[ωB97M-V//r²SCAN+rVV10] amorphous SiO2 with 4.1 OH/nm², reaction O-H* + PH2(tBu) → O-PH(tBu)* + H2 (PH2(tBu) = (tert-butyl)phosphine), 1.45 nm² cell (remark: r2SCAN+rVV10 missed its lab check on barriers; one patch of a glass that a learned potential made; the slab has a lower form): activation barrier (from the adsorbed state) = 3.02 eV, transition-state energy (relative to the separated reactants) = 2.18 eV
[HSE06-D3(BJ)//r²SCAN+rVV10] Si(100)-(2×1):F with one F on each dimer atom, etch step (*Si)SiF3 + HF(g) → *SiH + SiF4(g) (HF breaking the last Si-Si back bond; once the site has reacted with 2 F2; Ge in place of one of the site's Si neighbours), 1.18 nm² cell (remark: r2SCAN+rVV10 missed its lab check on barriers): activation barrier (from the adsorbed state) = 1.50 eV, transition-state energy (relative to the separated reactants) = 1.31 eV, reverse barrier (from the adsorbed products) = 2.95 eV, overall barrier (largest rise from any state to a later one, desorption included) = 1.50 eV